First-principles data

We ran r2SCAN on monoclinic SrCuIn (C2/m) and found that its ω<sub>p</sub> is 4.02 eV, its root mean square (RMS) electron velocity on the Fermi surface is 5.37 ×10⁵ m/s, its bulk resistivity × electron mean free path is 18.1 ×10⁻¹⁶ Ω m², its minimum plasma frequency is 2.83 eV, its max. plasma freq. is 4.74 eV and its resistivity × MFP along the best axis is 12.8 ×10⁻¹⁶ Ω m².
We ran r2SCAN on Au2SnBi (Pm) and found that its ω<sub>p</sub> is 7.75 eV, its root mean square (RMS) electron velocity on the Fermi surface is 11.2 ×10⁵ m/s, its bulk resistivity × electron mean free path is 9.61 ×10⁻¹⁶ Ω m², its minimum plasma frequency is 6.98 eV, its max. plasma freq. is 8.15 eV and its resistivity × MFP along the best axis is 8.75 ×10⁻¹⁶ Ω m².
We ran r2SCAN on hexagonal WFeB (P-62m) and found that its ω<sub>p</sub> is 2.37 eV, its root mean square (RMS) electron velocity on the Fermi surface is 2.48 ×10⁵ m/s, its bulk resistivity × electron mean free path is 23.0 ×10⁻¹⁶ Ω m², its minimum plasma frequency is 1.77 eV, its max. plasma freq. is 3.25 eV and its resistivity × MFP along the best axis is 13.0 ×10⁻¹⁶ Ω m².
We ran r2SCAN on monoclinic Y<sub>4</sub>Ga<sub>5</sub>Ge<sub>2</sub> (P2/m) and found that its ω<sub>p</sub> is 3.82 eV, its root mean square (RMS) electron velocity on the Fermi surface is 5.18 ×10⁵ m/s, its bulk resistivity × electron mean free path is 18.8 ×10⁻¹⁶ Ω m², its minimum plasma frequency is 3.58 eV, its max. plasma freq. is 4.12 eV and its resistivity × MFP along the best axis is 17.0 ×10⁻¹⁶ Ω m².
We ran r2SCAN on tetragonal Ca<sub>4</sub>LaGa<sub>5</sub> (P4/mmm) and found that its ω<sub>p</sub> is 5.03 eV, its root mean square (RMS) electron velocity on the Fermi surface is 7.05 ×10⁵ m/s, its bulk resistivity × electron mean free path is 14.5 ×10⁻¹⁶ Ω m², its minimum plasma frequency is 4.51 eV, its max. plasma freq. is 5.27 eV and its resistivity × MFP along the best axis is 13.4 ×10⁻¹⁶ Ω m².
We ran r2SCAN on tetragonal Mg<sub>4</sub>Pd<sub>5</sub>Au<sub>4</sub> (I4/m) and found that its ω<sub>p</sub> is 5.22 eV, its root mean square (RMS) electron velocity on the Fermi surface is 7.13 ×10⁵ m/s, its bulk resistivity × electron mean free path is 13.8 ×10⁻¹⁶ Ω m², its minimum plasma frequency is 5.07 eV, its max. plasma freq. is 5.51 eV and its resistivity × MFP along the best axis is 12.1 ×10⁻¹⁶ Ω m².
When tetragonal HfPd<sub>9</sub>Bi<sub>2</sub> (P4/mmm) is calculated with r2SCAN, the ω<sub>p</sub> is 3.25 eV, the root mean square (RMS) electron velocity on the Fermi surface is 3.21 ×10⁵ m/s, the bulk resistivity × electron mean free path is 16.8 ×10⁻¹⁶ Ω m², the minimum plasma frequency is 2.35 eV, the max. plasma freq. is 3.61 eV and the resistivity × MFP along the best axis is 13.6 ×10⁻¹⁶ Ω m².
When monoclinic Ba<sub>6</sub>AgIn<sub>3</sub> (P2<sub>1</sub>/m) is calculated with r2SCAN, the ω<sub>p</sub> is 1.53 eV, the root mean square (RMS) electron velocity on the Fermi surface is 2.35 ×10⁵ m/s, the bulk resistivity × electron mean free path is 53.3 ×10⁻¹⁶ Ω m², the minimum plasma frequency is 1.19 eV, the max. plasma freq. is 1.68 eV and the resistivity × MFP along the best axis is 45.2 ×10⁻¹⁶ Ω m².
When cubic La<sub>4</sub>PtIn<sub>12</sub> (Im-3m) is calculated with r2SCAN, the ω<sub>p</sub> is 3.04 eV, the root mean square (RMS) electron velocity on the Fermi surface is 5.71 ×10⁵ m/s and the bulk resistivity × electron mean free path is 32.6 ×10⁻¹⁶ Ω m².
When tetragonal Sc<sub>2</sub>RhAg (P4/mmm) is calculated with r2SCAN, the ω<sub>p</sub> is 5.53 eV, the root mean square (RMS) electron velocity on the Fermi surface is 6.03 ×10⁵ m/s, the bulk resistivity × electron mean free path is 9.95 ×10⁻¹⁶ Ω m², the minimum plasma frequency is 4.63 eV, the max. plasma freq. is 5.92 eV and the resistivity × MFP along the best axis is 8.78 ×10⁻¹⁶ Ω m².
When hexagonal MgZn<sub>3</sub> (P6<sub>3</sub>/mmc) is calculated with r2SCAN, the ω<sub>p</sub> is 6.49 eV, the root mean square (RMS) electron velocity on the Fermi surface is 10.2 ×10⁵ m/s, the bulk resistivity × electron mean free path is 12.9 ×10⁻¹⁶ Ω m², the minimum plasma frequency is 5.81 eV, the max. plasma freq. is 6.80 eV and the resistivity × MFP along the best axis is 12.5 ×10⁻¹⁶ Ω m².
We ran r2SCAN on monoclinic Zr<sub>3</sub>FeSi<sub>3</sub> (C2/m) and found that its ω<sub>p</sub> is 1.68 eV, its root mean square (RMS) electron velocity on the Fermi surface is 2.08 ×10⁵ m/s, its bulk resistivity × electron mean free path is 39.6 ×10⁻¹⁶ Ω m², its minimum plasma frequency is 1.63 eV, its max. plasma freq. is 1.77 eV and its resistivity × MFP along the best axis is 36.3 ×10⁻¹⁶ Ω m².